Calculated properties

Ir2Rh (Immm) by r²SCAN => DOS within ~0.2 eV of EF 0.935 states/eV per atom, average Fermi velocity 5.717 10⁵ m/s, orientationally averaged unscreened plasma frequency 8.709 eV, ρ0λ averaged over transport directions 4.590 10⁻¹⁶ Ω m²
PdSi (P4/nmm) by HSE06 => DOS within ~0.2 eV of EF 0.190 states/eV per atom, average Fermi velocity 8.950 10⁵ m/s
TaNb2TiN4 (P3m1) by AM05 => DOS within ~0.2 eV of EF 0.361 states/eV per atom
ZrRuAu2 (P4/mmm) by AM05 => DOS within ~0.2 eV of EF 0.176 states/eV per atom, average Fermi velocity 3.917 10⁵ m/s
HfRuSn (F-43m) by optB88-vdW => DOS within ~0.2 eV of EF 1.471 states/eV per atom, average Fermi velocity 2.829 10⁵ m/s
V3CN2 (Amm2) by r²SCAN => DOS within ~0.2 eV of EF 0.262 states/eV per atom, orientationally averaged unscreened plasma frequency 3.282 eV, ρ0λ averaged over transport directions 18.10 10⁻¹⁶ Ω m²
Hf4AuZnN2 (P-6m2) by PBEsol => DOS within ~0.2 eV of EF 0.457 states/eV per atom, Hill-averaged shear modulus GH 82.23 GPa, aggregate Young's modulus Y (VRH) 212.2 GPa, elastic stiffness constant C11 295.1 GPa, elastic stiffness constant C12 104.0 GPa, elastic stiffness constant C13 109.8 GPa
Zr3NiO (Cmcm), -0.75% biaxial strain in the (010) plane by r2SCAN+rVV10 => DOS within ~0.2 eV of EF 0.656 states/eV per atom, strain energy 1.671 meV per atom, average in-plane stress (tensile positive) -2.326 GPa
TaAl (I41/amd) by MS2 => DOS within ~0.2 eV of EF 0.583 states/eV per atom, average Fermi velocity 4.948 10⁵ m/s
HfPtNiAl (F-43m) by TPSS => DOS within ~0.2 eV of EF 0.622 states/eV per atom, average Fermi velocity 4.421 10⁵ m/s
Ti2MoGa (P4/mmm) by WC => DOS within ~0.2 eV of EF 0.657 states/eV per atom, average Fermi velocity 3.588 10⁵ m/s
Y2ScAl6 (P6/mmm), on the lattice of Y2ScGa6 by PBEsol (remark: doubtful) => DOS within ~0.2 eV of EF 0.539 states/eV per atom